DFT results

r2SCAN+rVV10//rev-vdW-DF2 run on CH3N(CH2)CH3 surface species on an Al3Ta(110) slab with aluminum termination (remark: the same calculation in rev-vdW-DF2 missed its lab check) finished: formation energy (gas-phase references: CH4, NH3, H2) = 2.13 eV
HSE06 hybrid DFT run on H_i near the SiO2/Si(001) interface in model 2, 5.3 Å into the amorphous SiO2 from interface 1, bonded to 1 O at charge +1, bonded to 1 Si at charge -1, Fermi level at the VBM of Si, against H2 molecules (remark: one site in one model; its depth differs with its charge; not checked against measurements) finished: formation energy of the -1 charge state = 2.70 eV
RPBE//rev-vdW-DF2 run on Mo((CH3)3CN)2(N(CH3)2)(NH) adsorbed on Mo/N-terminated β-Mo2N(001) (remark: the same calculation in rev-vdW-DF2 missed its lab check; the program warned about an electronic state) finished: ΔEf [Mo(s), CH4(g), NH3(g), H2(g) reference] = 9.14 eV
RPBE//rev-vdW-DF2 run on cyclo[CH(SiI2)CHCHCHCH] on the Si termination of tetragonal MoSi2(112) (remark: the same calculation in rev-vdW-DF2 missed its lab check; the surface itself rearranges) finished: energy of formation from HI(g), SiH4(g), CH4(g) and H2(g) = 4.68 eV
r2SCAN+rVV10//rev-vdW-DF2 run on SiH2(ads) on Ir(111) (remark: the same calculation in rev-vdW-DF2 missed its lab check) finished: E_f (vs. SiH4(g), H2(g)) = -1.90 eV
rev-vdW-DF2 run on adsorbed RuF on Ru(0001) with preadsorbed NH at 9.8 per nm², supercell area of 1.02 nm² (remark: this method missed its lab check on clean surfaces) finished: energy of formation from Ru(s), HF(g) and H2(g) = 1.19 eV, change in adsorption energy relative to the clean surface (positive = weaker binding) = 0.94 eV
rev-vdW-DF2 run on Zr(cyclo[CCHCHCHCH])(N(CH3)2)3 adsorbed on Si-terminated ZrSi2(021) (axes c < a < b) (remark: this method missed its lab check; some starts fell apart, so it may be short-lived) finished: ΔEf [Zr(s), CH4(g), NH3(g), H2(g) reference] = 7.19 eV
rev-vdW-DF2 run on CH2CHCH2(ads) on Cu(111) (remark: this method missed its lab check) finished: E_f (vs. CH4(g), H2(g)) = 2.94 eV
HISS run on interstitial O2 in a-InGaZnO with In:Ga:Zn = 3:1:2, at a site next to a void, relaxing in charge state 0 to triplet O2 with one O–Zn bond of 2.45 Å and the other O not bonded to any metal, Fermi level at the CBM, relative to O2 gas (remark: a learned potential made the glass; not checked against measurements, and a related check on crystals missed; without dispersion; one site in one model) finished: energy required to form the defect in charge state 0 = 1.13 eV, energy required to form the defect in charge state -2 = -0.45 eV
DD-PBE0 run on interstitial H in amorphous In-Ga-Zn oxide (In:Ga:Zn = 1:4:1), mean over sites, Fermi level at the conduction band minimum, against ½H2 (remark: a learned potential made the glass; not checked against measurements) finished: energy required to form the defect in charge state +1 = 0.17 eV, formation energy E_form at net charge -1, using only hydride-type structures at net charge -1 = 0.36 eV
RPBE//rev-vdW-DF2 run on Co(NO) adsorbed on Co/Si-terminated CoSi(100) (remark: the same calculation in rev-vdW-DF2 missed its lab check) finished: ΔEf [Co(s), NH3(g), H2O(g), H2(g) reference] = 2.60 eV
rev-vdW-DF2 run on RhH(PF3)2(ads) on Rh(111) (remark: this method missed its lab check; a bond is so stretched that an adsorbate may be little more than its pieces; a ligand is bound by another atom than usual) finished: ΔEf [Rh(s), HF(g), PH3(g), H2(g) reference] = -5.32 eV
RPBE//rev-vdW-DF2 run on ring-C6 adsorbed on Al/Sc-terminated Al3Sc(111), ring-C6: a ring of bare carbon atoms (remark: the same calculation in rev-vdW-DF2 missed its lab check) finished: E_f (vs. CH4(g), H2(g)) = 11.33 eV
DD-PBE0 run on amorphous In2O3 with one O atom replaced by F, for EF at the conduction band minimum and ½F2 and ½O2 reservoirs, at the oxygen site formerly bound to indium at 2.04, 2.05 and 2.10 Å (remark: a learned potential made the glass; not checked against measurements; one site in one model; may include the glass's own relaxation; the ion has left its site, so it's more like an interstitial near a neutral vacancy) finished: energy required to form the defect in charge state -1 = -0.41 eV
HISS run on interstitial C atom close to the interface between SiO2 and 4H-SiC(1-100), 0.2 Å into the 4H-SiC from interface 1, bonded to 1 C + 1 O at charge +2, bonded to 1 C + 1 O + 1 Si at charge -4, Fermi level at the VBM of 4H-SiC, against graphite (remark: one site in one model; includes a wider rearrangement of the stack; not converged with the cell's size; an unsure charge correction; its depth differs with its charge; not checked against measurements) finished: formation energy of the -3 charge state = 9.56 eV, formation energy of the -4 charge state = 13.49 eV
rev-vdW-DF2 run on Al/Co-terminated CoAl(110) with adsorbed CH3N(C)CH2CH2N(C)CH3 (remark: this method missed its lab check) finished: formation energy (gas-phase references: CH4, NH3, H2) = 5.03 eV